{"compound": "lanthanum palladium silicide La3PdSi3", "space_group": "C2/m", "method": "r2SCAN", "energy of formation [eV/atom]": -0.89}
{"compound": "Sr6PdAu2 intermetallic", "space_group": "Pnnm", "method": "r2SCAN", "energy of formation [eV/atom]": -0.53}
{"compound": "C9H13NO3S2", "space_group": "Pmn21", "method": "r2SCAN+rVV10", "energy of formation [eV/atom]": -0.26}
{"compound": "PtCu4Au4", "space_group": "I4/mmm", "method": "r2SCAN", "energy of formation [eV/atom]": -0.06}
{"compound": "Ag2ZnGa5", "space_group": "C2/m", "method": "r2SCAN", "energy of formation [eV/atom]": 0.09}
{"compound": "chromium manganese boride Cr3MnB4", "space_group": "Pmm2", "method": "r2SCAN", "energy of formation [eV/atom]": -0.42}
{"compound": "NbWMoMn intermetallic", "space_group": "F-43m", "method": "r2SCAN", "energy of formation [eV/atom]": 0.06}
{"compound": "TlHgRuCl6", "space_group": "C2", "method": "r2SCAN+rVV10", "energy of formation [eV/atom]": -0.90}
{"compound": "LaCuCmO4", "space_group": "I4mm", "method": "r2SCAN", "energy of formation [eV/atom]": -2.80}
{"compound": "hafnium tantalum boride HfTaB4", "space_group": "P6/mmm", "method": "r2SCAN", "energy of formation [eV/atom]": -0.89}
{"compound": "calcium iridium platinum germanide CaIrPtGe2", "space_group": "P4/nmm", "method": "r2SCAN", "energy of formation [eV/atom]": -0.80}
{"compound": "silver gold antimonide AgAu6Sb", "space_group": "Fmmm", "method": "r2SCAN", "energy of formation [eV/atom]": 0.03}